First-principles data

- (10-10) face of β-Si3N4, initially adsorbate-free, following HCl uptake of 1.5 molecules/nm², 1.32 nm² cell: r2SCAN+rVV10 (remark: a rebuilt layer, which a real surface needn't reach; from a provisional projection) mean ICOHP of the intact back bonds to Si before the modification (surface N bonded to 1 H of the added atoms) -10.63 eV, mean ICOHP of the intact back bonds to Si after the modification (surface N bonded to 1 H of the added atoms) -8.65 eV
- an isolated pair of neutral He and F atoms, lowest electronic state found, relative to the separate atoms: scalar-relativistic MP2 (remark: not checked against measurements) interaction energy (0.6 Å apart) 24.78 eV, interaction energy (0.7 Å apart) 16.34 eV, interaction energy (0.8 Å apart) 11.59 eV, interaction energy (0.9 Å apart) 7.997 eV, interaction energy (1 Å apart) 5.388 eV, interaction energy (1.1 Å apart) 3.626 eV
- electron-induced heterolytic cleavage NiHI → NiI⁺ + H⁻ in the gas phase: CCSD(T)//ωB97X-D3(BJ) (remark: not checked against measurements; a ground state's spin is unsure) thermochemical threshold energy at 0 K 10.09 eV
- thermal ALD of Rh on Rh(111) from Rh(CH2CHCH2)(CO)2, then CH3CH(CH3)OH, doses: 10 Pa for 2 s then 100 Pa for 10 s, with 5 s purges: a mean-field microkinetic model on optB88-vdW//rev-vdW-DF2 (worse than guessing on published processes) (remark: this model missed its lab check; the model has no sink for the precursor's carbon, so any that stays limits growth; no growth of Rh, with solid C favoured; that may be false, as this functional puts deposition too far uphill) net Rh growth per cycle (100 °C) 0.00 atoms/nm²
- single Re atom on freestanding 1H-phase WSe2 monolayer with two Se vacancies on opposite faces at nearest sites: r2SCAN+rVV10 (remark: this method missed its lab check) energy relative to bulk Re (at its deepest site) 3.39 eV, energy relative to bulk Re (at the transition state for passing through) 4.72 eV, energy relative to an adatom on the pristine sheet (at its deepest site) -3.74 eV, energy relative to an adatom on the pristine sheet (at the transition state for passing through) -2.42 eV
- elemental tantalum in Im-3m, H_i: RPBE (remark: not checked against measurements) formation energy relative to that of H's most stable site 0.00 eV
- Ru(0001) surface with a monolayer of hydrogen adsorbed at fcc hollow sites, C atom (bonded to 3 H, and to 3 Ru of the surface) of intact adsorbed CH2, coverage 0.99 per nm²: r2SCAN ΔSCF on r2SCAN+rVV10 geometries (remark: not checked against measurements; a bond of the surface opens) core-level C 1s binding-energy shift (relative to C bonded to 4 H in gaseous CH4, after adding the adsorbate-free surface's work function) -1.95 eV, initial-state part of the C 1s shift (relative to C bonded to 4 H in gaseous CH4, after adding the adsorbate-free surface's work function) 2.19 eV, final-state (screening) part of the C 1s shift (relative to C bonded to 4 H in gaseous CH4, after adding the adsorbate-free surface's work function) -4.14 eV
- hexagonal wurtzite GaN(0001) slab between the N-terminated (111) surfaces of two ZrN electrodes shorted together, 8 cation planes thick, rock-salt ZrN strained to fit the film, abrupt single-domain model, planes counted from the interface that the polarization points away from: r2SCAN+rVV10 (remark: not checked against measurements) mean cation Bader charge in cation plane 7 1.62 e, mean cation Bader charge in cation plane 8 1.63 e
- amorphous In-Ga-Zn-O (In:Ga:Zn = 1:1:2), In atom (neighbours O at 2.05, 2.09, 2.14 and 2.21 Å; nearest metal In at 3.06 Å; 2.27 Å from the defect) at an O vacancy (charge +1; the missing O was bonded to 2 In and 2 Zn; nearest metals Zn at 2.0 Å, In at 2.1 Å, In at 2.3 Å, Zn at 2.5 Å and In at 3.2 Å): HSE06 on r2SCAN geometries (remark: a learned potential made the glass; this form is never the stable one in HSE06) net s spin on the atom (in its PAW sphere) 0.027 electrons, net p spin on the atom (in its PAW sphere) 0.011 electrons, net d spin on the atom (in its PAW sphere) 0.005 electrons
- a parallel bilayer of SnS2 on GaSe midway between AbbA BcA and AbbA CaB stacking, sites lettered from the bottom, anions in capitals, strained to a common lattice: optB86b-vdW (remark: not checked against measurements; sensitive to the choice of valence shells) energy relative to AbbA BcA stacking 19.65 meV per unit cell, interlayer spacing between the facing atomic planes 3.203 Å
- dried amorphous SiO2 surface with strained, exposed Si and a free OH density of 1.4 nm⁻², N atom (in C3H8N; bonded to 2 C, and to Si of the surface) of reacted Zr(NEtMe)4 (split into C9H24N3Zr (on O and Si) and C3H8N (on Si)), coverage 0.69 per nm²: r2SCAN ΔSCF on r2SCAN+rVV10 geometries (remark: not checked against measurements; one small patch, and a learned potential made the glass; the surface is metastable, as it has a lower form; other products may be lower) core-level N 1s binding-energy shift (relative to N bonded to 2 C and Zr in gaseous Zr(NEtMe)4) 0.62 eV, initial-state part of the N 1s shift (relative to N bonded to 2 C and Zr in gaseous Zr(NEtMe)4) 0.71 eV, final-state (screening) part of the N 1s shift (relative to N bonded to 2 C and Zr in gaseous Zr(NEtMe)4) -0.09 eV
- InGaZnO4 (R3m) with Ge on 11.1% of the Ga sites (1.4×10²¹ cm⁻³), crystal with Ga and Zn in separate layers, periodic array of neutral dopants, at the undoped r2SCAN lattice, no spin-orbit coupling: LAK on r2SCAN geometries (remark: the same calculation in HSE06 missed its lab check) Fermi level above the valence band edge 3.226 eV, rise of the absorption edge 1.258 eV, optical effective mass of the electrons 0.463 m_e, unscreened plasma energy 2.01 eV
- HfO2 in the tetragonal P42/nmc phase with 3.12% indium and 3.12% tantalum substitution on the cation sublattice, stress-free, one quasi-random Hf30InTaO64 cell: HSE (remark: not checked against measurements; the tetragonal cell is distorted, and is tetragonal only on average; the cell is held, and may deform if free) mean optical permittivity 4.43
- CrB-type vanadium monoboride in Cmcm, axes c < a < b: RPBE + Boltzmann transport with electron-phonon scattering (remark: the same calculation in r2SCAN missed its lab check on Hall coefficients for a constant mean free path) ordinary weak-field Hall coefficient at 295 K (negative if electron-like) (field along a) -6.83 ×10⁻¹⁰ m³/C, ordinary weak-field Hall coefficient at 295 K (negative if electron-like) (field along b) -2.06 ×10⁻¹⁰ m³/C, ordinary weak-field Hall coefficient at 295 K (negative if electron-like) (field along c) -8.60 ×10⁻¹⁰ m³/C, ordinary weak-field Hall coefficient at 295 K (negative if electron-like) (averaged over directions) -5.83 ×10⁻¹⁰ m³/C, phonon-limited Hall mobility at 295 K (from the means over directions) 57 cm²/(V s)
- low-density a-InGaZnO4 model with ρ = 4.75 g·cm⁻³, O atom (bonded to 2 Ga and 1 Zn at 1.84 to 2.07 Å), defect-free, quenched sample 8: r²SCAN (remark: such values missed their lab check; a learned potential made the glass) quadrupole coupling C_Q of ¹⁷O 4.89 MHz, field-gradient asymmetry η 0.63
- single O2 molecule on a free-standing h-BN monolayer with a pore formed by removing one six-membered ring and passivating each of the 6 edge atoms with one H, at the transition state for passing through: rev-vdW-DF2 on r2SCAN+rVV10 geometries (remark: the molecule can also react with the sheet) net spin moment 2 μB